Computed values

According to r²SCAN, NbRh2Pd in R-3m has a mass density of 11.41 g/cm³, an E_hull (compound itself excluded from the hull) of 6 meV/atom, an E_coh of 5.88 eV/atom and a density of states at the Fermi level of 0.72 per eV per atom. According to r2SCAN+rVV10, TiCuBiO4 in Pca21, No. 29 has a mass density of 6.81 g/cm³, an E_hull (compound itself excluded from the hull) of 84 meV/atom and an E_coh of 5.28 eV/atom. At the r²SCAN level, Ag2BaTe2O8 in P1, No. 1 shows a mass density of 5.97 g/cm³ and an E_coh of 3.93 eV/atom. At the r²SCAN level, RhPt3O5 in P2/m, No. 10 shows a mass density of 11.89 g/cm³, an E_hull (compound itself excluded from the hull) of 78 meV/atom, an E_coh of 4.65 eV/atom and a density of states at the Fermi level of 0.34 per eV per atom. At the HSE06 level, Ac5Ge8 in Ama2, No. 40 shows a mass density of 7.90 g/cm³ and an E_hull (compound itself excluded from the hull) of 23 meV/atom. At the r²SCAN level, CrMoTaC in P63mc, No. 186 shows a mass density of 10.07 g/cm³, an E_hull (compound itself excluded from the hull) of 317 meV/atom, an E_coh of 6.21 eV/atom and a density of states at the Fermi level of 0.43 per eV per atom. At the r²SCAN level, Al5CoFe4 in P4/m, No. 83 shows a mass density of 5.63 g/cm³, an E_hull (compound itself excluded from the hull) of 37 meV/atom, an E_coh of 4.40 eV/atom and a density of states at the Fermi level of 0.21 per eV per atom. According to r2SCAN+rVV10, Sb2Po2Se in R-3m has a mass density of 7.64 g/cm³, an E_hull (compound itself excluded from the hull) of -12 meV/atom, an E_coh of 2.77 eV/atom and a density of states at the Fermi level of 0.00 per eV per atom. At the r²SCAN level, magnesium orthosilicate (Mg2SiO4) in P4122, No. 91 shows a mass density of 3.50 g/cm³ and an E_coh of 5.75 eV/atom. Measurements on Mg2SiO4 (olivine, Pnma) find a density of 3.21 g/cm³. At the r²SCAN level, Co2TiIn in P63/mmc shows a mass density of 7.95 g/cm³, an E_hull (compound itself excluded from the hull) of 107 meV/atom, an E_coh of 4.29 eV/atom and a density of states at the Fermi level of 0.60 per eV per atom. At the r2SCAN+U level, TiMnCu2O6 in P2/m, No. 10 shows a mass density of 5.29 g/cm³ and an E_hull (compound itself excluded from the hull) of 56 meV/atom. According to r²SCAN, scandium nickel borocarbide (ScNi2B2C) in I4/mmm, No. 139 has a mass density of 5.43 g/cm³, an E_hull (compound itself excluded from the hull) of -4 meV/atom, an E_coh of 6.07 eV/atom and a density of states at the Fermi level of 0.54 per eV per atom. According to r²SCAN, PtZnO2 in P3m1, No. 156 has a mass density of 9.80 g/cm³, an E_hull (compound itself excluded from the hull) of 111 meV/atom, an E_coh of 4.18 eV/atom and a density of states at the Fermi level of 0.17 per eV per atom. According to optB86b-vdW, MgZnScAlS5 in P21/m has a mass density of 2.92 g/cm³ and an E_hull (compound itself excluded from the hull) of 35 meV/atom. According to PBEsol, Nb3TiS6 in Cmc21, No. 36 has a mass density of 4.94 g/cm³, an E_hull (compound itself excluded from the hull) of 31 meV/atom and a density of states at the Fermi level of 0.32 per eV per atom. At the r²SCAN level, Pd6NiSe4 in P21, No. 4 shows a mass density of 8.93 g/cm³, an E_hull (compound itself excluded from the hull) of 38 meV/atom, an E_coh of 3.84 eV/atom and a density of states at the Fermi level of 0.47 per eV per atom. At the r²SCAN level, IrScS3 in P-1, No. 2 shows a mass density of 5.70 g/cm³, an E_hull (compound itself excluded from the hull) of 32 meV/atom and an E_coh of 5.32 eV/atom. At the r2SCAN+U level, FeAlRh2O6 in R3 shows a mass density of 6.38 g/cm³ and an E_hull (compound itself excluded from the hull) of 82 meV/atom. According to r2SCAN+U, MoTa2O6 in P-31m, No. 162 has a mass density of 8.58 g/cm³ and an E_hull (compound itself excluded from the hull) of 143 meV/atom. At the r²SCAN level, RuCu3O4 in P-1, No. 2 shows a mass density of 6.43 g/cm³, an E_hull (compound itself excluded from the hull) of 22 meV/atom and a density of states at the Fermi level of 0.24 per eV per atom. According to r²SCAN, Mg3Cs2H8 in C2/m, No. 12 has a mass density of 2.64 g/cm³, an E_hull (compound itself excluded from the hull) of 34 meV/atom and an E_coh of 2.22 eV/atom. At the r2SCAN+rVV10 level, SnVAs2 in P21, No. 4 shows a mass density of 6.43 g/cm³, an E_hull (compound itself excluded from the hull) of 67 meV/atom, an E_coh of 3.95 eV/atom and a density of states at the Fermi level of 0.32 per eV per atom. At the r2SCAN+U level, Lu2CuO4 in I4/mmm shows a mass density of 9.65 g/cm³ and an E_hull (compound itself excluded from the hull) of 84 meV/atom. At the r²SCAN level, Ti2MnNiN4 in P4/mmm, No. 123 shows a mass density of 5.98 g/cm³, an E_hull (compound itself excluded from the hull) of 33 meV/atom, an E_coh of 5.66 eV/atom and a density of states at the Fermi level of 0.18 per eV per atom. According to r2SCAN+rVV10, ZnSbCl7 in C2, No. 5 has a mass density of 3.18 g/cm³, an E_hull (compound itself excluded from the hull) of 19 meV/atom and an E_coh of 2.58 eV/atom. According to r²SCAN, cubic antiperovskite Mg3PN has a mass density of 2.74 g/cm³, an E_hull (compound itself excluded from the hull) of 14 meV/atom and an E_coh of 3.54 eV/atom. According to r2SCAN+rVV10, zirconium fluoride (ZrF4) in Cmme, No. 67 has a mass density of 4.44 g/cm³, an E_hull (compound itself excluded from the hull) of 103 meV/atom and an E_coh of 5.89 eV/atom. In experiments on ZrF4 (C2/c), the density is 4.66 g/cm³ (X-ray) and the cohesive energy is 5.85 eV per atom (heats of formation). At the r²SCAN level, La8Zr5Tc3O28 in R-3m shows a mass density of 6.23 g/cm³, an E_hull (compound itself excluded from the hull) of 4 meV/atom and an E_coh of 6.97 eV/atom. At the r²SCAN level, HgAgSiF7 in I212121, No. 24 shows a mass density of 5.85 g/cm³, an E_hull (compound itself excluded from the hull) of 68 meV/atom and an E_coh of 3.76 eV/atom. At the r²SCAN level, oP10-chromium tetraboride shows a mass density of 4.34 g/cm³, an E_hull (compound itself excluded from the hull) of -61 meV/atom, an E_coh of 5.92 eV/atom and a density of states at the Fermi level of 0.07 per eV per atom. When CrB4 (Pnnm) is measured, the density is 4.25 g/cm³ (orthorhombic). According to r2SCAN+U, WNi2O6 in P-1, No. 2 has a mass density of 6.11 g/cm³ and an E_hull (compound itself excluded from the hull) of 79 meV/atom. At the r2SCAN+rVV10 level, ScRhTe3 in Cm (no spin) shows a mass density of 6.85 g/cm³, an E_coh of 4.42 eV/atom and a density of states at the Fermi level of 0.364 per eV per atom.